{"formula": "CsRbSnI6", "sg": "F-43m, cubic", "xc": "PET-OMat-S (machine-learned potential)", "average volume per atom [Å3/atom]": 47.7}
{"formula": "HfWO5", "sg": "Cc, monoclinic", "xc": "SevenNet-l3i5 (machine-learned potential)", "lowest optical-branch frequency at the BZ center (negative for an imaginary mode) [1/cm]": 73.29}